## SiCl2 adsorbate on the Ni/Si-terminated NiSi(111) slab with a pre-existing Si adlayer of 13.0 atoms nm⁻², simulation cell of 1.16 nm² in the surface plane
rev-vdW-DF2 results
net Bader charge of the adsorbate: -0.20 e
adsorption-induced work function change: 0.35 eV
harmonic ν_max of the adsorbate: 499 cm⁻¹